MACE-MPA-0 (machine-learned potential) run on Mn5Al3 (I4/mcm) (remark: without LO-TO splitting) finished: top zone-centre optical mode = 330 1/cm
HISS run on TiCu3 (Pm-3m, No. 221) (remark: doubtful) finished: wavenumber of the lowest-lying optical phonon at the Brillouin zone centre (negative if imaginary) = 103.5 1/cm
r2SCAN+D3(BJ)-ATM run on C9H9ClN2O2 (P-1), +0.8% biaxial strain in the (001) plane finished: hole effective mass (harmonic mean over directions) = 2.752 m_0, E_strained − E_unstrained = 0.061 meV per atom, average in-plane stress (tensile positive) = 0.112 GPa
AM05 run on Sn4Ta4TeSe3 (I4mm, No. 107), +2% (001) biaxial strain finished: density of states within about 0.4 eV of the Fermi energy = 0.417 states/eV per atom
PBEsol run on fcc platinum finished: mass density = 21.52 g/cm^3, ⟨d_NN⟩ = 2.771 Å, a-axis lattice constant = 3.919 Å, average distance from the Pt site to its 12 nearest neighbors = 2.771 Å [measured: density = 21.45 g/cm³ (native platinum), a = 3.93 Å]
rVV10 run on C4H12Ag2N4O8Pt (P21/c, No. 14), at a pressure of 0.5 GPa (remark: doubtful) finished: hole effective mass (harmonic mean over directions) = 0.930 m_0
SOGGA11 run on Zr2AuIn3 (R-3m) finished: density of states within about 0.2 eV of the Fermi energy = 0.700 states/eV per atom
PBEsol run on MoP2 (Cmc21), +1.6% biaxial strain in the (001) plane, other dimensions held finished: density of states within about 0.2 eV of the Fermi energy = 0.178 states/eV per atom, E_strained − E_unstrained = 10.52 meV per atom, average in-plane stress (tensile positive) = 7.044 GPa
HSE06 run on GaN (gallium nitride) (P42/mnm, No. 136) finished: electron effective mass = 0.21 m_0 [measured: GaN (phase not stated): electron mass = 0.2 m_e (isotropic, conduction band minimum)]
PBEsol run on PbSi2Ge3 (C2221, No. 20) (remark: doubtful: the gap is so narrow that the bands may be crossed or inverted) finished: theoretical electronic band gap = 0.07 eV
vdW-DF2 run on HfCo4Ge6 (I-42m, No. 121) finished: theoretical electronic band gap = 0.00 eV
HSE06 run on BiTl2FeO6 (P1, No. 1), parallel spins finished: theoretical electronic band gap = 1.48 eV